Simulation summary

Compound, Space group, Case, expt., Method, Remark, Result
Y4GeO8, "C2/m, no. 12", -, -, r2SCAN+rVV10, -, mean electron mass 0.58 m_e
chalcopyrite CuGaTe2, I-42d, +3% uniaxial strain along [110], -, PBEsol+D3(BJ), -, volume 26 Å³/atom
In3Ga3NPSb4, Pmm2, -, -, DFT-r2SCAN, -, volume 27 Å³/atom
LiAsN2, "I-42d, no. 122", -, -, SOGGA11, -, calculated band gap 3.6 eV
strontium gallium antimonide SrGaSb, "P3m1, no. 156", -, -, GLLB-SC, -, mean electron mass 0.29 m_e
As3O4I, "P4/mmm, no. 123", -, -, MACE-MPA-0 (machine-learned potential), without LO-TO splitting, top optical phonon 495 cm-1
Ga4NAs2Sb, I-4, -, -, DFT-r2SCAN, without LO-TO splitting, top optical phonon 512 cm-1
Au3Ag intermetallic, "P-6m2, no. 187", -, -, DFT-r2SCAN, -, lattice constant a 2.884 Å; lattice constant c 9.700 Å; density 16.61 g/cm³; mean distance to the nearest neighbour 2.884 Å
MnGaGe, P4/nmm, +0.75% shear strain between [110] and [001], "unstrained MnGaGe (Cu2Sb type, P4/nmm): ordered moment = 1.66 μB (for Mn, M(I) site)", GAM, -, density of states within about 0.2 eV of the Fermi level 0.559 states/eV per atom; spin polarisation near the Fermi level -25.64 %; largest spin moment on one atom 3.284 μB; energy relative to the unstrained cell 0.168 meV/atom; shear stress 0.446 GPa
ordered Mg0.75Hg0.25Se, "P-43m, no. 215", under biaxial strain of +1.6% in the (111) plane, -, PBEsol+D3(BJ), -, volume 27 Å³/atom
Ti2In intermetallic, "Cmcm, no. 63", under biaxial strain of -0.75% in the (001) plane, -, DFT-HSE06, -, volume 18 Å³/atom
hafnium zirconium titanium selenide HfZrTiSe6, "P312, no. 149", at a pressure of 1.5 GPa, -, rVV10, -, volume 24 Å³/atom